Simulation summary

O substituting for B in FeNiB (Pnma) (1 in 8) was studied in r²SCAN (remark: doubtful), where its energy of substitution equals 0.65 eV.
Ba substituting for K in KICl2 (P63/mmc) (1 in 8) was studied in DFT-LDA (remark: doubtful: it includes the strain energy of another functional's geometry), where its energy of substitution equals -1.44 eV.
Na substituting for Sr in SrPt4Ga2Al (R-3m) (1 in 4) was studied in mBEEF (remark: doubtful: it includes the strain energy of another functional's geometry), where its energy of substitution equals 1.86 eV.
A W substitutional on Cr (WCr) in MoCr2 (Fd-3m) (1/16 substitution) was studied in r2SCAN-L, where its energy of substitution equals 0.51 eV.